{"compound": "rhombohedral AlInPAs", "space_group": "R3m, #160", "system": "+1% (0001) biaxial strain", "method": "HLE17", "theoretical band gap [eV]": 1.49}
{"compound": "ZrMo3S5Te3", "space_group": "P3m1", "method": "r2SCAN+D3(BJ)", "length of lattice vector a [angstrom]": 3.346, "cell parameter along the c axis [angstrom]": 26.20, "crystal density [g/cm^3]": 6.029, "avg. NN distance rNN [angstrom]": 2.534}
{"compound": "tetragonal Cu4Cd4As3P", "space_group": "I4mm, #107", "system": "in the unit cell of Mg4Cu4As3P", "method": "vdW-DF3-opt2", "near-Fermi-level density of states (DOS, window half-width ≈ 0.4 eV) [states/eV per atom]": 0.265}
{"compound": "trigonal Mg2SrS3", "space_group": "P-3m1, #164", "method": "optB88-vdW", "electron effective mass [m0]": 0.47}
{"compound": "trigonal hafnium tungstate", "space_group": "P-3m1, #164", "system": "+0.8% (0001) biaxial strain", "method": "r2SCAN+D3(BJ)-ATM+SOC", "V/N [Å³ per atom]": 16.0}
{"compound": "rhombohedral InRbO2", "space_group": "R-3m, #166", "method": "TASK", "remark": "doubtful", "orientationally averaged effective hole mass (harmonic average) [m0]": 1.512}
{"compound": "NaK2I3", "space_group": "I4/mmm", "method": "r²SCAN", "theoretical band gap [eV]": 4.37}
{"compound": "CaMg2Pd3", "space_group": "P4/mmm", "system": "on the lattice of CaMg2Ag3", "method": "MACE-MPA-0 (machine-learned potential)", "softest optical mode frequency at q = 0 (negative if unstable) [cm⁻¹]": 50.45}
{"compound": "orthorhombic potassium cyanide", "space_group": "Pmmn, #59", "system": "shear strain of +2.25% between the [001] and [100] directions", "method": "GGA-PBEsol", "remark": "without LO-TO splitting", "highest Γ-point phonon frequency [cm⁻¹]": 2098}
{"compound": "monoclinic MoOBr2I2", "space_group": "C2/m, #12", "system": "+0.75% (001) biaxial strain", "method": "rVV10", "remark": "without LO-TO splitting", "highest Γ-point phonon frequency [cm⁻¹]": 401}
{"compound": "monoclinic TiVCN", "space_group": "P2/m, #10", "method": "HSE", "enthalpy of formation [eV atom⁻¹]": -1.14}
{"compound": "monoclinic Al3GaN3As", "space_group": "Cm, #8", "system": "P = 8 GPa", "method": "SevenNet-0 (machine-learned potential)", "V/N [Å³ per atom]": 12.9}
{"compound": "K3SH", "space_group": "Pm-3m", "method": "PET-OMat-S (machine-learned potential)", "softest optical mode frequency at q = 0 (negative if unstable) [cm⁻¹]": 26.34}
{"compound": "rhombohedral Cd2Hg2S3Te", "space_group": "R3m, #160", "method": "revTPSS", "remark": "doubtful: it includes the strain energy of another functional's geometry", "enthalpy of formation [eV atom⁻¹]": -0.29}
{"compound": "orthorhombic AlHg2KS4", "space_group": "I222, #23", "method": "HSE", "theoretical band gap [eV]": 2.70}
{"compound": "rhombohedral potassium lanthanum sulfide", "space_group": "R-3m, #166", "system": "ε_[1-100] = -3%, uniaxial", "method": "DD-RSH-CAM+SOC", "theoretical smallest direct gap [eV]": 4.374}